First-principles data

Pt2GeSi (P2_1/m)
functional: MACE-MPA-0 (machine-learned potential)
remark: without LO-TO splitting
top zone-centre optical mode: 352 cm-1

γ-lithium aluminum oxide(001) surface, 11.0 Å slab
functional: MACE-MPA-0 (machine-learned potential)
γ_surf: 1.55 J/m^2

TiZr2HfO8 (I-4), neutral vacant O site (3-fold site), pure-element reservoirs, 24-atom supercell
functional: SevenNet-l3i5 (machine-learned potential)
formation energy: 5.88 eV

AlGa3In2Sb6 (P3m1), neutral vacant Ga site (site 2 of 3), calculated in a cell of 36 atoms
functional: GGA-PBE
theoretical E_LUMO − E_HOMO: 0.000 eV

Ga2AlP3 (I-4m2)
functional: GGA-PBEsol
average ε_∞: 9.812
directionally averaged long-wavelength refractive index: 3.132

AlCuCoW(110) surface (P4mm), 7.9 Å slab
functional: DFT-LDA
DOS within ~0.2 eV of E_F: 0.875 states/eV per atom
spin polarization P close to the Fermi level: -13.79 %
largest on-site spin moment: 0.393 μ_B

titanium monosilicide(100) surface (Cmmm), 5.4 Å slab
functional: DFT-LDA
remark: doubtful: it includes the strain energy of another functional's geometry
γ_surf: 1.99 J/m^2

PdCo2(100) surface (Immm), 3.9 Å slab
functional: GGA-PBEsol
magnetization M: 1.41 μB per atom

Pb5S3SeTe (R3m), Al-on-Pb substitution (site 1 of 5), site fraction 1/20
functional: DFT-LDA
remark: doubtful: it includes the strain energy of another functional's geometry
energy of substitution: -0.25 eV

AlGaP2 (P-4m2), neutral antisite Ga on the P sublattice, calculated in a cell of 32 atoms
functional: revPBE+D3(BJ)
remark: doubtful: the moment doesn't fit the electron count, so bands are partly filled on this k-mesh
total spin magnetic moment of the cell: 0.889 μ_B
largest on-site spin moment: 0.275 μ_B

cobalt arsenide (Pnma)
functional: r²SCAN+rVV10
remark: doubtful: it includes the strain energy of another functional's geometry
formation energy from the elements: -0.24 eV per atom
measured: formation enthalpy = -56.9 kJ/mol

GeSb2Te4 (R-3m), (10-11) surface, 7.3 Å film
functional: GGA-PBEsol
DOS within ~0.2 eV of E_F: 0.504 states/eV per atom

Y3In3GaAlN8 (C222)
functional: SevenNet-l3i5+D3(BJ) (machine-learned potential)
remark: doubtful: the cell and its end members may not have kept one structure
mixing energy relative to Y3In4AlN8 and Y3Ga4AlN8 in the C222 structure: 21.21 meV atom⁻¹

PdCoOSe (R3m)
functional: PET-MAD-S 1.6 (machine-learned potential)
remark: without LO-TO splitting
top zone-centre optical mode: 584 cm-1

MnBa2O3 (C2/c)
functional: r²SCAN+rVV10
remark: not the ground state; doubtful: it includes the strain energy of another functional's geometry
formation energy from the elements: -2.59 eV per atom

MoWSi4(100) surface (C2/m), 3.9 Å slab
functional: GGA-PBE
remark: doubtful: it includes the strain energy of another functional's geometry
γ_surf: 2.42 J/m^2

In2AlCu3O6(010) surface (C2/m), 4.7 Å slab
functional: r²SCAN
valence band maximum below the vacuum level: 4.17 eV

BeZn2S3 (P3m1)
functional: r²SCAN
lattice constant a: 3.691 Å
unit-cell edge length c: 9.077 Å

Mo2WTaP4 (Amm2), neutral antisite W on the Mo sublattice (site 1 of 2), calculated in a cell of 24 atoms
functional: GGA-PBEsol
DOS within ~0.4 eV of E_F: 0.438 states/eV per atom

BiSc2SbSe4Te2 (Cm), isolated sheet, layer count 1
functional: LAK
remark: doubtful: it includes the strain energy of another functional's geometry
formation energy from the elements: -0.90 eV per atom

IrRuNa4O6 (C2)
functional: MS2
theoretical band gap E_g: 0.25 eV

antimony(III) telluride (Pnma), isolated sheet, layer count 1
functional: HSE06@PBE
valence band maximum below the vacuum level: 5.03 eV

zircon-type LuPO4 (I41/amd), (110) surface, 7.2 Å film
functional: GGA-PBEsol
valence band maximum below the vacuum level: 7.51 eV

Y2Se2HI (Pmm2), Br-on-Se substitution (10-fold site), site fraction 1/8
functional: DFT-LDA
remark: doubtful: it includes the strain energy of another functional's geometry
energy of substitution: 0.29 eV

WTaS4 (P-6m2), Cl-on-S substitution (next to 3 Ta), x_Cl = 6.25%
functional: PBE+D3(BJ)
lattice constant a: 3.224 Å
unit-cell edge length c: 12.10 Å
mean distance between the dopant and its 3 nearest neighbours: 2.538 Å
relative change in volume per atom: 0.324 %

Sn2SSe (Amm2), isolated sheet, 2-layer
functional: rev-vdW-DF2
remark: doubtful
conduction band minimum below the vacuum level: 3.77 eV

Sn4As3 (R-3m)
functional: PET-MAD-S 1.6 (machine-learned potential)
formation energy from the elements: -0.05 eV per atom

Al2NiCo(100) surface (Pmma), 6.1 Å slab
functional: BLYP
workfunction: 4.24 eV

lithium iron nitride (C2/c), Cu-on-Li substitution (next to 2 Fe, 4 Li and 4 N), site fraction 1/12
functional: MACE-MPA-0 (machine-learned potential)
energy of substitution: 1.61 eV

anatase TiO2 (I41/amd), (100) surface, 5.7 Å film
functional: Buckingham (force field)
γ_surf: 1.64 J/m^2
measured: TiO2 (anatase, I41/amd): mean surface energy = 0.7 J/m²

L12 scandium trialuminide, Ti-on-Sc substitution, x_Ti = 12.5%
functional: GGA-PBEsol
DOS within ~0.4 eV of E_F: 0.330 states/eV per atom

AlGaAs2 (Pmn2_1)
functional: GGA-PBE
remark: doubtful: it includes the strain energy of another functional's geometry
formation energy from the elements: -0.41 eV per atom